First-principles data

We ran DFT-r2SCAN on CuInSi$_2$O$_6$ (C2/c) and found that its volume per atom is 12 A^3/atom.
We ran DFT-r2SCAN on the (211) surface of Cd$_{16}$PdTe$_{16}$ (cadmium palladium telluride) (I-43m) (remark: may be polar) and found that its surface energy is 0.4 J m-2.
We ran r²SCAN+rVV10 on the (101) surface of AgHfF$_7$ (silver hafnium fluoride) (P2$_1$) (remark: a learned potential puts a cut that couldn't be used 0.09 J/m² lower) and found that its semilocal IP is 9.62 eV and its χ (semilocal DFT) is 8.41 eV.
When CuNb$_4$S$_8$ (copper niobium sulfide) (F-43m) is calculated with DFT-PBEsol, the ρ is 4.84 g cm⁻³, the formation energy ΔE$_{cp}$ relative to the most competing phases is 92 meV atom⁻¹ and the D(E$_F$) is 0.62 per eV per atom.
When TiTa$_2$V$_2$O$_{10}$ (titanium tantalum vanadium oxide) (P-42$_1$m) is calculated with DFT-HSE06, the calculated band gap is 2.6 eV.
We ran DFT-r2SCAN on the (10-11) surface of Y$_4$AgGe$_2$Si$_3$ (R-3m) and found that its surface energy is 1.2 J m-2.
When Ag$_2$SnTe$_2$S (Cmc2$_1$) is calculated with r²SCAN+rVV10, the total magnetic moment per atom is 0.0 Bohr magnetons per atom.
We ran DFT-r2SCAN on Cu$_2$HgSiSeS$_3$ (Cm) and found that its ρ is 5.51 g cm⁻³, its formation energy ΔE$_{cp}$ relative to the most competing phases is 30 meV atom⁻¹ and its E$_{coh}$ is 3.49 eV atom⁻¹.
When HfVO$_3$ (hafnium vanadium oxide) (R-3) is calculated with r²SCAN+U, the ρ is 7.78 g cm⁻³ and the formation energy ΔE$_{cp}$ relative to the most competing phases is 61 meV atom⁻¹.
We ran DFT-r2SCAN on the (301) surface of Ta$_3$Co$_3$GaSiAs (C222) (no spin) and found that its surface energy is 2.8 J m-2.
We ran DFT-r2SCAN on the (100) surface of Sr$_2$LaVO$_3$N$_2$ (P2$_1$/c) and found that its r2SCAN molecular adsorption energy of H$_2$ is -0.13 eV.
When the (100) surface of Co2Si-type Ni$_2$Ge (no spin) is calculated with DFT-r2SCAN, the workfunction is 4.8 eV.
When intermetallic CoAl$_3$ (Pnma) is calculated with DFT-r2SCAN, the G-modulus is 57 GPa and the Young's modulus is 148 GPa.
We ran DFT-HSE06 on SiSe$_2$ (I-42d) and found that its calculated band gap is 3.4 eV. In experiments on SiSe2 (phase not stated), the band gap is 2.4 eV.
We ran r²SCANh on TlCuZn$_{10}$S$_{12}$ (thallium copper zinc sulfide) (Cm) and found that its volume per atom is 20 A^3/atom.
When the (210) surface of Ag$_2$CdO$_4$ (silver cadmium oxide) (Fd-3m) is calculated with DFT-r2SCAN (remark: perhaps lowered by a distortion), the surface energy is 0.6 J m-2.
We ran DFT-r2SCAN on K$_3$Sc$_{10}$S$_{15}$ (potassium scandium sulfide) (C2/m) and found that its bulk modulus K is 49 GPa.
When Ti8Ru13Ge7 (R3m) is calculated with DFT-r2SCAN, the ρ is 9.41 g cm⁻³, the formation energy ΔE$_{cp}$ relative to the most competing phases is 39 meV atom⁻¹, the E$_{coh}$ is 5.96 eV atom⁻¹ and the D(E$_F$) is 0.18 per eV per atom.
When Ni$_2$Ga$_2$Ge (nickel gallium germanide) (P3m1) is calculated with DFT-r2SCAN, the ρ is 7.97 g cm⁻³, the formation energy ΔE$_{cp}$ relative to the most competing phases is 38 meV atom⁻¹, the E$_{coh}$ is 4.08 eV atom⁻¹ and the D(E$_F$) is 0.22 per eV per atom.
We ran r²SCAN+U on Zn$_2$Fe$_3$RhO$_8$ (zinc iron rhodium oxide) (R-3m) and found that its overpotential for water oxidation to O₂ is 0.36 V, its reaction Gibbs energy ΔG of the OH-to-O step is 1.59 eV and its ΔG_OH* is 1.24 eV.
We ran r²SCANh on KBa$_{16}$Bi$_7$In$_7$IO$_{48}$ (F-43m) and found that its total magnetic moment per atom is 0.0 Bohr magnetons per atom.
We ran DFT-r2SCAN on the (100) surface of LiMg$_4$RhF$_{12}$ (lithium magnesium rhodium fluoride) (I4$_1$md) and found that its E$_{vac}$ − E$_{VBM}$ is 6.7 eV.
We ran DFT-r2SCAN on Mn3Ir5 (Cmmm) and found that its spin polarization P of the electric current (P < 0 for minority spin) is 16 %, its minimum plasma energy ħω_p over all directions is 4.30 eV, its largest principal plasma frequency is 4.97 eV, its ρλ is 9.9 10⁻¹⁶ Ω m², its resistivity times electron mean free path along the axis where the product is smallest is 8.5 10⁻¹⁶ Ω m² and its ρλ figure of merit along the least favorable axis is 11.7 10⁻¹⁶ Ω m².
When PbSn$_{32}$S$_7$F$_{48}$ (R3) is calculated with DFT-HSE06, the calculated E$_g$ (with SOC) is 1.10 eV.